[r2SCAN] Al4MgRh5 (space group P4/mmm): first-neighbor distance r(Rh–Al) = 2.52 Å, first-neighbor distance r(Mg–Rh) = 2.68 Å
[r2SCAN] H6IrNa3 (space group Pnma): pressure derivative of the band gap = 45.6 meV/GPa, calculated hydrostatic deformation potential of the gap (dE_g/dlnV) = -1.44 eV, calculated volume deformation potential of the minimum direct band gap = -1.43 eV, bulk modulus −V(∂P/∂V) = 31.5 GPa
[r²SCAN+rVV10] AgSe3ThTl (space group Cmcm): energy above the ground-state hull = 0.0 meV per atom, E_coh = 4.53 eV atom⁻¹, theoretical density = 7.78 g cm⁻³, spin-orbit-corrected formation energy per atom = -1.171 eV atom⁻¹
[r²SCAN+U] Na4NiO8Pd3 (space group C2/m): mean atoms-in-molecules (AIM) basin volume for Na = 7.8 Å³, mean atoms-in-molecules (AIM) basin volume for Ni = 10.2 Å³, mean atoms-in-molecules (AIM) basin volume for Pd = 12.6 Å³, mean atoms-in-molecules (AIM) basin volume for O = 12.6 Å³
[r2SCAN] tin triphosphide (SnP3) (space group R-3m): hyperbolic bandwidth = 0.29 eV, interband ε2 averaged over 800–2500 nm = 13
[r²SCAN+rVV10] La3OSn (space group Imm2): electronic DOS at the Fermi energy = 0.82 per eV per atom
[r²SCAN+SOC] AsF8H2K (space group C2/m): spin-splitting energy ΔE (VB) = 0.00 meV, linear spin-splitting coefficient for holes = 0.00 eV Å, conduction-band spin splitting Δc = 0.00 meV, spin-splitting coefficient αCB = 0.00 eV Å
[r2SCAN] Ag3GaZn2 (space group Cmcm): interband ε2 at 0.5 eV = 123, interband ε2 at 0.75 eV = 91, interband ε2 at 1 eV = 57, interband ε2 at 1.25 eV = 52, interband ε2 at 1.5 eV = 36, interband ε2 at 2 eV = 20
[r²SCAN+rVV10] Br2LaO2Pr (space group P4mm) (remark: 4f levels left out): calculated minimum direct band gap = 4.38 eV
[r²SCAN+U] Ce3LiNa4O8 (space group R-3m): total magnetic moment per atom = 0.1 μ_B/atom
[r²SCAN+U] F6FeNa (space group P42nm): Weiss temperature = 0.79 K
[r²SCAN+SOC] Cs5F4I (space group C2/m): spin-splitting energy ΔE (VB) = 0.00 meV, linear spin-splitting coefficient for holes = 0.00 eV Å, conduction-band spin splitting Δc = 0.00 meV, spin-splitting coefficient αCB = 0.00 eV Å
[r²SCAN shifted to the HSE06 gap] As2BaCaLi2 (space group P-3m1): RI (long-wavelength limit) = 2.82, ε∞ = 7.93, refractive index at a wavelength of 589 nm = 3.39, long-wavelength birefringence = 0.200, birefringence at 589 nm = 0.316, direct-transition absorption onset at α = 1 × 10⁴ cm⁻¹ = 1.63 eV
[r2SCAN] Al2Co3Ir2Ti (space group P-4m2), 193Ir Mössbauer resonance: isomer shift at Ir nuclei with respect to a metallic Ir absorber = 1.07 mm/s
[r2SCAN] GdGeIr (space group Pnma), 193Ir Mössbauer resonance: isomer shift at Ir nuclei with respect to a metallic Ir absorber = 0.04 mm/s
[r2SCAN] P14SrZn (space group Pnma): modulus of the zinc nuclear quadrupole coupling e²Qq/h = 8.34 MHz, highest Zn NQR frequency = 2.50 MHz